an O vacancy near the interface of amorphous HfO2 on amorphous In2O3, 4.2 Å into the amorphous In2O3 from interface 2, at a site bonded to 4 In by r2SCAN meta-GGA (remark: one site in one model; shallow levels aren't counted; the defect moves or rebonds away from this site; a lower structure may be missing) => stable defect charge from VBM to CBM of amorphous In2O3 2 e